Computed values

Within r2SCAN meta-GGA, NiCoO2 in C2/m is found to have a modulus of rigidity (G) of 90 GPa and an E-modulus of 234 GPa.

Ba16LaCu7TaTe7O48 in Cmmm was studied in r²SCAN+U, where its modulus of rigidity (G) equals 62 GPa and its E-modulus equals 159 GPa.

Pt3Ga2Si4 in Imm2 was studied in r2SCAN meta-GGA, where its modulus of rigidity (G) equals 34 GPa and its E-modulus equals 94 GPa.

Zn4Be16Se19 in I-4 was studied in r²SCAN+rVV10, where its modulus of rigidity (G) equals 51 GPa and its E-modulus equals 124 GPa.

Al5Si in Cmmm was studied in r2SCAN meta-GGA, where its modulus of rigidity (G) equals 32 GPa and its E-modulus equals 85 GPa.

Within r²SCAN+rVV10, AgAsS2 in R-3 is found to have a modulus of rigidity (G) of 16 GPa and an E-modulus of 41 GPa.

Within r2SCAN meta-GGA, B-type Lu2O3 is found to have a modulus of rigidity (G) of 77 GPa and an E-modulus of 202 GPa. Experimentally, Lu2O3 (Ia-3) has a Young's modulus of 204 GPa. Experimentally, Lu2O3 (Mn2O3 type, Ia-3) has a shear modulus of 69.31 GPa (polycrystal, 293 K, 96% dense, resonance).

CaO in P6_3/mmc was studied in r2SCAN meta-GGA, where its modulus of rigidity (G) equals 71.9 GPa and its E-modulus equals 179 GPa. Experiment gives CaO (Fm-3m) a Young's modulus of 200 GPa (ceramic). Experiment gives CaO (lime, Fm-3m) a shear modulus of 81.2 GPa (298 K).

Pd4Pb in I4/m was studied in r2SCAN meta-GGA, where its modulus of rigidity (G) equals 31 GPa and its E-modulus equals 88 GPa.

Within r²SCAN+U, MgW5O16 in Pc is found to have a modulus of rigidity (G) of 79 GPa and an E-modulus of 201 GPa.

Within r2SCAN meta-GGA, NaCu3Mn4O12 in Im-3 is found to have a modulus of rigidity (G) of 112 GPa and an E-modulus of 290 GPa.

NaLiCa2Mn2V4(PO4)6 in P1 was studied in r²SCAN+U, where its modulus of rigidity (G) equals 47 GPa and its E-modulus equals 124 GPa.

Within r2SCAN meta-GGA, Ti4GeN2 in Cmcm is found to have a modulus of rigidity (G) of 115 GPa and an E-modulus of 289 GPa.

Li3VO4 in P-43m was studied in r²SCAN+rVV10, where its modulus of rigidity (G) equals 41 GPa and its E-modulus equals 105 GPa.

RbInO2 in Pbca was studied in r2SCAN meta-GGA, where its modulus of rigidity (G) equals 18 GPa and its E-modulus equals 48 GPa.

Within r2SCAN meta-GGA, Zr6GeN2Te in Pmmn is found to have a modulus of rigidity (G) of 85 GPa and an E-modulus of 216 GPa.

Within r²SCAN+rVV10, ScZr5ZnSb in Pmm2 is found to have a modulus of rigidity (G) of 51 GPa and an E-modulus of 130 GPa.

Ti3TaO3N in Pmm2 was studied in r2SCAN meta-GGA, where its modulus of rigidity (G) equals 156 GPa and its E-modulus equals 386 GPa.

Ni8Cu3In4Sn4 in Amm2 was studied in r2SCAN meta-GGA, where its modulus of rigidity (G) equals 50 GPa and its E-modulus equals 132 GPa.

Within r²SCAN+rVV10, PbP2N4 in Pna2_1 is found to have a modulus of rigidity (G) of 62 GPa and an E-modulus of 155 GPa.

TcTe7S4O27Cl in P1 was studied in r²SCAN+rVV10, where its modulus of rigidity (G) equals 17 GPa and its E-modulus equals 41 GPa.

Within r2SCAN meta-GGA, Mg2NbN3 in P2_1/c is found to have a modulus of rigidity (G) of 133 GPa and an E-modulus of 315 GPa.

Within r²SCAN+rVV10, Mg2ZrTe4 in P2/m is found to have a modulus of rigidity (G) of 26 GPa and an E-modulus of 64 GPa.

Within r2SCAN meta-GGA, TaMoGaB3 in Cmcm is found to have a modulus of rigidity (G) of 172 GPa and an E-modulus of 423 GPa.

Cu2Ti3O7 in P-1 was studied in r2SCAN meta-GGA, where its modulus of rigidity (G) equals 39 GPa and its E-modulus equals 103 GPa.

Within r²SCAN+D4, Bi8Te3 in R-3m is found to have a modulus of rigidity (G) of 18 GPa and an E-modulus of 45 GPa.

Within r2SCAN meta-GGA, CaYPt2Sb2 in P-4m2 is found to have a modulus of rigidity (G) of 39 GPa and an E-modulus of 102 GPa.

half-Heusler TiPdGe was studied in r2SCAN meta-GGA, where its modulus of rigidity (G) equals 55 GPa and its E-modulus equals 147 GPa.

γ′-Fe3PdN was studied in r2SCAN meta-GGA, where its modulus of rigidity (G) equals 51 GPa and its E-modulus equals 141 GPa.

Within r2SCAN meta-GGA, HgF2 in Fm-3m is found to have a modulus of rigidity (G) of 19 GPa and an E-modulus of 53 GPa.

Within r2SCAN meta-GGA, TbPdGa in Pnma is found to have a modulus of rigidity (G) of 24 GPa and an E-modulus of 66 GPa.

Within r2SCAN meta-GGA, Au2Hf3Zr4N6 in R-3m is found to have a modulus of rigidity (G) of 119 GPa and an E-modulus of 300 GPa.